Simulation summary

We ran TM on Cd substituting for Pd in Y3Ir2Pd in C2/m (1 in 4) and found that its electronic density of states near the Fermi level (within about 0.4 eV) is 0.502 states/eV per atom.